DFT results

r2SCAN+U gives Ba2FeWO6 (No. 166) a mean electron effective mass of 3.70 electron masses.
r2SCAN predicts that Y6CuAl5 (No. 65) has a volume of 23.1 Å³ per atom.